Within PBEsol ΔSCF on r2SCAN geometries, a Hf–Sr defect pair (HfLa–SrLa) in A-La2O3 (charge -2, on the O site with 4 La at 2.37 to 2.45 Å, atom: O with 1 Hf at 2.16 Å, 3 La at 2.59 to 2.79 Å and 1 Sr at 2.88 Å, 2.2 Å from the defect) (remark: such values missed their lab check) is found to have a core-level O 1s binding-energy shift (relative to the same site in the perfect crystal) of 0.20 eV and a core-level O 1s binding-energy shift (relative to the mean over O's sites in the perfect crystal) of -0.06 eV.